Computed values

At the DFT-r2SCAN level, a neutral tellurium-on-niobium antisite (Te_{Nb}) in zirconium niobium telluride ZrNbTe4 (No. 164) (supercell size: 24 atoms, reference: pure elements) (remark: doubtful: it includes the strain energy of another functional's geometry) shows a ΔE_f of 3.11 eV.
According to optB88-vdW, the neutral gold vacancy (V_{Au}) in yttrium gold silicide YAuSi (No. 186) (supercell size: 24 atoms, reference: pure elements) (remark: doubtful: it includes the strain energy of another functional's geometry) has a ΔE_f of 1.87 eV.
According to DFT-PBEsol, the neutral oxygen vacancy (V_{O}) (next to 1 Ge and 2 Zr) in Zr2TiGeO8 (No. 12) (supercell size: 36 atoms, reference: pure elements) has a ΔE_f of 4.11 eV.
According to mBEEF, the neutral magnesium vacancy (V_{Mg}) (12-fold site) in intermetallic Ba2Mg17 (No. 166) (barium-rich, 38 atoms/cell) (remark: doubtful: it includes the strain energy of another functional's geometry) has a ΔE_f of 0.95 eV.
According to SOGGA, the neutral titanium vacancy (V_{Ti}) in potassium silver titanium selenide K2Ag2TiSe4 (No. 21) (supercell size: 36 atoms, reference: pure elements) (remark: doubtful: it includes the strain energy of another functional's geometry) has a ΔE_f of 6.79 eV.
According to DFT-HSE06, the neutral rhodium vacancy (V_{Rh}) in a sheet of RhTeCl (supercell size: 36 atoms, reference: pure elements) has a ΔE_f of 2.55 eV.
At the DFT (LDA) level, a neutral Cu-on-Al antisite (site 2 of 3) in CuAl5 (P-6m2) (24-atom cell, Cu-rich) (remark: doubtful: it includes the strain energy of another functional's geometry) shows a ΔE_f of 0.00 eV.
According to DFT-HSE06, the neutral arsenic vacancy (V_{As}) (4-fold site) in lanthanum rhodium gold arsenide La2Rh4AuAs3 (No. 115) (supercell size: 30 atoms, reference: pure elements) (remark: doubtful: it includes the strain energy of another functional's geometry) has a ΔE_f of 2.11 eV.
At the DFT-r2SCAN level, a neutral palladium-on-nickel antisite (Pd_{Ni}) in palladium nickel silicide PdNi2Si2 (No. 127) (supercell size: 30 atoms, reference: pure elements) shows a ΔE_f of 0.30 eV.
According to DFT (LDA), the neutral germanium vacancy (V_{Ge}) (4-fold site) in strontium gold zinc germanide Sr2Au4ZnGe3 (No. 115) (supercell size: 30 atoms, reference: pure elements) (remark: doubtful: it includes the strain energy of another functional's geometry) has a ΔE_f of 1.98 eV.
According to r2SCAN+D3(BJ)-ATM, a neutral scandium-on-tellurium antisite (Sc_{Te}) in Sc10Ge3Te3 (No. 189) (supercell size: 32 atoms, reference: pure elements) has a ΔE_f of 3.58 eV.
At the DFT (LDA) level, a neutral Al-on-Ga antisite in Ga2Al2N3P (Cmm2) (32-atom cell, from the pure elements) (remark: doubtful: it includes the strain energy of another functional's geometry) shows a ΔE_f of -1.34 eV.
According to DFT-HSE06, a neutral N vacancy (5-fold site) in Mg3MnN3 (Cmcm) (28-atom cell, from the pure elements) has a ΔE_f of 2.02 eV.
At the DFT-PBEsol level, the neutral gallium vacancy (V_{Ga}) (site 2 of 3) in indium gallium arsenide InGa5As6 (No. 115) (supercell size: 24 atoms, reference: pure elements) shows a ΔE_f of 3.32 eV.
According to r2SCAN+rVV10, the neutral iridium vacancy (V_{Ir}) in intermetallic YIrZn4 (No. 216) (supercell size: 24 atoms, reference: pure elements) (remark: doubtful) has a ΔE_f of 3.07 eV.
According to DFT (LDA), a neutral N interstitial in Y3N2 (R-3m) (35-atom cell, N-rich) (remark: doubtful: it includes the strain energy of another functional's geometry) has a ΔE_f of -3.53 eV.